DFT results

An Ag antisite on the Nb site in orthorhombic Nb₃AgO₈ (Ibam, no. 72) (site 8j at 0.24 0.23 0) was studied in r²SCAN with HSE06 band edges, where its emission width at 300 K (hole capture at charge -3) equals 0.47 eV.

Within r²SCAN with HSE06 band edges, the Sn self-interstitial in olivine-type SnMg₂S₄ (remark: further charges may be stable) is found to have an emission width at 300 K (hole capture at charge 0) of 0.38 eV.

Ni on Ta's site in β-TaON (P21/c) was studied in DFT-HSE06 (remark: further charges may be stable), where its emission width at 300 K (hole capture at charge -3) equals 0.49 eV.

A W substitutional on Ta in Aurivillius-phase strontium bismuth tantalum oxide (Cmc2₁, no. 36) was studied in DFT-HSE06 (remark: further charges may be stable), where its emission width at 300 K (hole capture at charge 0) equals 0.68 eV.

A Si antisite on the Cu site in hexagonal CuLa₃SiSe₇ (P6₃, no. 173) was studied in r²SCAN+rVV10 with HSE06 band edges (remark: further charges may be stable), where its emission width at 300 K (electron capture at charge +2) equals 0.29 eV.

Within r²SCAN with HSE06 band edges, a Ba antisite on the Mg site in monoclinic Mg₃Ba₂F₁₀ (C2/m, no. 12) (site 4i at 0.43 0 0.55) is found to have an emission width at 300 K (electron capture at charge +1) of 1.00 eV.

Within r²SCAN with HSE06 band edges, a Mg substitutional on Na in orthorhombic PdNa₂O₂ (Immm, no. 71) (remark: further charges may be stable) is found to have an emission width at 300 K (hole capture at charge 0) of 0.57 eV.

Within r²SCAN with HSE06 band edges, a vanadium substitutional on Al in B3 aluminium arsenide is found to have an emission width at 300 K (hole capture at charge -1) of 0.24 eV.

Within r²SCAN+rVV10 with HSE06 band edges, the Se vacancy in monoclinic Hg₂P₂Se₆ (C2/c, no. 15) (site 8f at 0.21 0.11 0.16) is found to have an emission width at 300 K (hole capture at charge -2) of 0.35 eV.

Within r²SCAN with HSE06 band edges, a Sb substitutional on Ge in tetragonal SrLi₂GeS₄ (I4̄2m, no. 121) is found to have an emission width at 300 K (hole capture at charge 0) of 0.47 eV.

A Ge substitutional on B in orthorhombic boron thiophosphate (I222, no. 23) was studied in r²SCAN+rVV10 with HSE06 band edges, where its emission width at 300 K (hole capture at charge 0) equals 0.38 eV.

Within r²SCAN+rVV10 with HSE06 band edges, P on Si's site in Ag2MgSiTe4 (I-42m) is found to have an emission width at 300 K (electron capture at charge +1) of 0.23 eV.

A Sn substitutional on Te in α-tellurium(IV) oxide was studied in DD-RSH-CAM (remark: further charges may be stable), where its emission width at 300 K (hole capture at charge -1) equals 0.70 eV.

Within r²SCAN with HSE06 band edges, a P substitutional on Si in orthorhombic magnesium metasilicate (Pbca, no. 61) (site 8c at 0.05 0.73 0.66) is found to have an emission width at 300 K (hole capture at charge 0) of 1.18 eV.

A Cl substitutional on O in rhombohedral WBi₆O₁₂ (R3̄, no. 148) (site 18f at 0.04 0.17 0.88) was studied in r²SCAN+rVV10 with HSE06 band edges (remark: further charges may be stable), where its emission width at 300 K (hole capture at charge 0) equals 0.57 eV.

A Pb substitutional on Tl in cubic VTl₃Se₄ (I4̄3m, no. 217) was studied in r²SCAN+rVV10 with HSE06 band edges, where its emission width at 300 K (hole capture at charge 0) equals 0.25 eV.

Mg on Y's site in YScO3 (P63cm) (site 4b at 1/3 2/3 0.04) was studied in r²SCAN with HSE06 band edges (remark: further charges may be stable), where its emission width at 300 K (electron capture at charge 0) equals 0.72 eV.

The F vacancy in rhombohedral K₃CO₃F (R3̄c, no. 167) was studied in r²SCAN with HSE06 band edges, where its emission width at 300 K (hole capture at charge 0) equals 0.58 eV.

The O vacancy in orthorhombic AlLa₃O₆ (Cmc2₁, no. 36) (site 8b at 0.16 0.01 0.27) was studied in r²SCAN with HSE06 band edges, where its emission width at 300 K (hole capture at charge +1) equals 0.57 eV.

A Li substitutional on Sr in rhombohedral Sr₆CaHfB₆O₁₈ (R3̄, no. 148) was studied in r²SCAN with HSE06 band edges (remark: further charges may be stable), where its emission width at 300 K (electron capture at charge 0) equals 0.84 eV.

Within r²SCAN with HSE06 band edges, the Ga vacancy in monoclinic Al₂GaN₃ (Cm, no. 8) (site 2a at 0.33 0 0.66) is found to have an emission width at 300 K (electron capture at charge 0) of 0.46 eV.

Within r²SCAN with HSE06 band edges, a Cr substitutional on Zn in orthorhombic zinc germanium dinitride (Pna2₁, no. 33) is found to have an emission width at 300 K (electron capture at charge +2) of 0.54 eV.

The H vacancy in alpha-ZrP (Zr(HPO₄)₂·H₂O) (site 4e at 0.31 0.72 0.83) was studied in r²SCAN+rVV10 with HSE06 band edges (remark: further charges may be stable; The perfect crystal gains by a distortion that a defect or a carrier set off in another calculation, so it is probably unstable at 0 K, and these numbers are for the undistorted form), where its emission width at 300 K (electron capture at charge 0) equals 1.26 eV.

A Fe substitutional on Zn in triclinic In₂ZnSe₂S₂ (P1, no. 1) was studied in r²SCAN+rVV10 with HSE06 band edges, where its emission width at 300 K (electron capture at charge +1) equals 0.27 eV.

A La substitutional on Sr in monoclinic Ti₂Sr₅N₆ (C2/c, no. 15) (site 8f at 0.16 0.38 0.72) was studied in r²SCAN with HSE06 band edges (remark: further charges may be stable), where its emission width at 300 K (hole capture at charge 0) equals 0.43 eV.

Within r²SCAN with HSE06 band edges, a Zn substitutional on Ga in inverse spinel magnesium gallium oxide (P4₁22, no. 91) (site 4c at 0.25 0.25 0.38) (remark: further charges may be stable) is found to have an emission width at 300 K (electron capture at charge 0) of 0.67 eV.

A Ni substitutional on Li in rhombohedral TaLi₇O₆ (R3, no. 146) (site 9b at 0.02 0.73 0.56) was studied in r²SCAN with HSE06 band edges, where its emission width at 300 K (hole capture at charge 0) equals 0.79 eV.

A Co substitutional on Al in rhombohedral Al₄CdAs₄Se (R3m, no. 160) (site 3a at 0 0 0.4) was studied in r²SCAN with HSE06 band edges, where its emission width at 300 K (electron capture at charge 0) equals 0.27 eV.

O vacancy in GaAl3O6 (R-3) (site 18f at 0.0 0.31 0.13) was studied in r²SCAN with HSE06 band edges (remark: further charges may be stable), where its emission width at 300 K (hole capture at charge +1) equals 0.81 eV.

Within r²SCAN with HSE06 band edges, the O vacancy in rhombohedral CdMgO₂ (R3m, no. 160) (site 3a at 0 0 0.89) (remark: further charges may be stable) is found to have an emission width at 300 K (electron capture at charge +1) of 0.40 eV.

Within r²SCAN+rVV10 with HSE06 band edges, the Tc vacancy in monoclinic Tc₃Se₄I (P2₁/c, no. 14) (site 4e at 0.04 0.06 0.66) (remark: further charges may be stable) is found to have an emission width at 300 K (hole capture at charge -1) of 0.17 eV.

Within r²SCAN with HSE06 band edges, a Li substitutional on Ca in orthorhombic dicalcium stannate (Imma, no. 74) (site 4e at 0 0.25 0.61) (remark: further charges may be stable) is found to have an emission width at 300 K (electron capture at charge 0) of 0.65 eV.